Calculated properties

Task: estimate the PBE+U result for EuCo3Al2 (P6/mmm).
Answer: calculated E<sub>CBM</sub> − E<sub>VBM</sub> over the mesh k-points only (may exceed the true E<sub>g</sub>, taken as 0 if below 0.1 eV) 0.00 eV

Task: estimate the DFT-PBEsol result for PtNiCu<sub>2</sub>Al<sub>4</sub> (Pmmm, No. 47) ((001) in-plane biaxial strain of -1%).
Answer: unit-cell edge length a 2.983 Å, unit cell dimension b 5.782 Å, c lattice constant 5.996 Å, volumetric mass density 7.850 g/cm^3, ⟨d<sub>NN</sub>⟩ 2.540 Å and shortest Al–neighbor distance in the first coordination shell 2.517 Å